Simulation summary

Task: estimate the PET-OMat-S+D3(BJ) (machine-learned potential) result for Cs2UO4 (I4/mmm) (+2.25% biaxial strain in the (001) plane, other dimensions held).
Answer: energy relative to the unstrained cell 9.695 meV/atom and mean in-plane stress, positive in tension 3.135 GPa